[r²SCAN] rhombohedral Al8ZrC7 [No. 166], neutral point defect V_C, Wyckoff 6c, x = 0, y = 0, z = 0.22, carbon-rich: E_f (unrelaxed) = 2.52 eV, Δμ_tot = 0.0 μB
[r2SCAN+rVV10] orthorhombic Al2BaSe4(010) surface [No. 66], outermost layer half a plane of Ba, subsurface Se, from the bulk band edges: electron affinity χ = 0.9 eV
[RPA+ on r2SCAN's orbitals] diamond-cubic carbon, Pt interstitial migration, q=0 (remark: r2SCAN's own value at that k-point differs by 0.43 eV from that with the cell's usual sampling, so the defect's levels disperse or its state differs): migration energy for three-dimensional diffusion = 4.66 eV
[r2SCAN with HSE06 band edges] Sc2SeS2 [Immm], interstitial Se (remark: further charges may be stable): FWHM at room temperature of the luminescence from electron capture by a centre of charge +3 = 0.36 eV